First-principles data

CrTlBr2F in P4/mmm; r2SCAN+U+rVV10; states at the Fermi level per eV per atom of its element (Tl 6s): 0.001; states at the Fermi level per eV per atom of its element (Tl 6p): 0.001; states at the Fermi level per eV per atom of its element (Cr 3d): 0.26; states at the Fermi level per eV per atom of its element (Br 4p): 0.047; states at the Fermi level per eV per atom of its element (F 2p): 0.006
SrYSi3 in Cmcm; DFT-r2SCAN; states at the Fermi level per eV per atom of its element (Sr 4d): 0.50; states at the Fermi level per eV per atom of its element (Y 4d): 0.77; states at the Fermi level per eV per atom of its element (Si 3p): 0.25
CuNi2V in P4/mmm; DFT-r2SCAN; states at the Fermi level per eV per atom of its element (V 3d): 1.36; states at the Fermi level per eV per atom of its element (Ni 3d): 0.80; states at the Fermi level per eV per atom of its element (Cu 3d): 0.24
GaRuSc in P-62m; DFT-r2SCAN; states at the Fermi level per eV per atom of its element (Sc 3d): 0.59; states at the Fermi level per eV per atom of its element (Ru 4d): 0.44; states at the Fermi level per eV per atom of its element (Ga 4s): 0.013; states at the Fermi level per eV per atom of its element (Ga 4p): 0.35
MgSc2La5 in I4mm; DFT-r2SCAN; states at the Fermi level per eV per atom of its element (La 5d): 0.78; states at the Fermi level per eV per atom of its element (La 4f): 0.10; states at the Fermi level per eV per atom of its element (Sc 3d): 1.02
Au6Sr2SiAs in Pmmn; DFT-r2SCAN; states at the Fermi level per eV per atom of its element (Sr 4d): 0.50; states at the Fermi level per eV per atom of its element (Au 5d): 0.066; states at the Fermi level per eV per atom of its element (Si 3p): 0.35; states at the Fermi level per eV per atom of its element (As 4s): 0.046; states at the Fermi level per eV per atom of its element (As 4p): 0.31
InAg2Mg3 in P4/mmm; DFT-r2SCAN; states at the Fermi level per eV per atom of its element (Ag 4d): 0.027; states at the Fermi level per eV per atom of its element (In 5s): 0.12; states at the Fermi level per eV per atom of its element (In 5p): 0.42
BaIrSnGe2 in I4mm; DFT-r2SCAN; states at the Fermi level per eV per atom of its element (Ba 5d): 0.23; states at the Fermi level per eV per atom of its element (Ir 5d): 0.43; states at the Fermi level per eV per atom of its element (Sn 5s): 0.039; states at the Fermi level per eV per atom of its element (Sn 5p): 0.34; states at the Fermi level per eV per atom of its element (Ge 4s): 0.040; states at the Fermi level per eV per atom of its element (Ge 4p): 0.20